r²SCAN predicts that a (211) slab of cubic ScB12 has a surface energy of 3.0 J/m².

r2SCAN+rVV10 gives a (10-11) slab of K4CdAs2 in R-3m a surface energy of 0.3 J/m².

r2SCAN+rVV10 gives a (001) slab of Ge2Te3 in C2/c a surface energy of 0.1 J/m².

r2SCAN+rVV10 gives a (001) slab of alpha-SnO in P4/nmm a surface energy of 0.3 J/m².

r²SCAN gives the (110) surface of Li2BaSiS4 in I-42m a surface energy of 0.5 J/m².

r²SCAN predicts that a (10-12) slab of Ni2ZrGe in P63/mmc has a surface energy of 2.0 J/m².

r²SCAN predicts that the (310) surface of Cu2SnSe2S in Cmc21 has a surface energy of 0.3 J/m².

r²SCAN predicts that a (110) slab of TlCu2O2 in Imma (remark: may be polar) has a surface energy of 0.6 J/m².

r²SCAN predicts that a (110) slab of La2Cu2Ag in P4/mbm has a surface energy of 1.0 J/m².

PBEsol predicts that a (111) slab of CoNi3Ge4 in Pm (spin polarization neglected) has a surface energy of 1.7 J/m².

r²SCAN gives the (31-1) surface of Ba(SCN)2 in C2/c a surface energy of 0.2 J/m².

r²SCAN gives a (011) slab of Sr2SnO4 in Pbam a surface energy of 1.0 J/m².

r²SCAN gives a (100) slab of TbFeSi2 in P21/m a surface energy of 1.5 J/m².

r2SCAN+rVV10 predicts that the (010) surface of LaNi2In2 in C2/m (no spin) has a surface energy of 1.4 J/m².

r2SCAN+rVV10 predicts that a (100) slab of BiHgO2Cl in P21/m has a surface energy of 0.4 J/m².

r2SCAN+rVV10 gives a (114) slab of ZnGaPbSb3 in Imm2 a surface energy of 0.6 J/m².

r²SCAN predicts that the (01-12) surface of Fe6Ga2Al in P-3m1 has a surface energy of 1.8 J/m².

r2SCAN+rVV10 predicts that a (102) slab of MgBeSn2As4 in I-42m has a surface energy of 0.8 J/m².

PBEsol predicts that a (201) slab of Ti5Si4 in P41212 has a surface energy of 2.3 J/m².

r²SCAN predicts that a (102) slab of FeB-type YCu in Pnma has a surface energy of 1.2 J/m².

LDA predicts that a (001) slab of Ta5Mo in P4/mmm has a surface energy of 3.0 J/m².

r2SCAN+rVV10 gives a (10-10) slab of Mg3Nb6O11 in P-3m1 a surface energy of 2.0 J/m².

r²SCAN predicts that the (210) surface of Zr4Co2N in Fd-3m has a surface energy of 2.2 J/m².

r2SCAN+rVV10 gives the (001) surface of Cd4Te2SeS in I-4 a surface energy of 0.5 J/m².